{"compound": "V2MoB6", "space_group": "R-3m, no. 166", "method": "PET-OMAD-S (machine-learned potential)", "remark": "doubtful: the cell and its end members may not have kept one structure", "mixing energy relative to VB2 and MoB2 in the P6/mmm structure [meV atom⁻¹]": 9.817}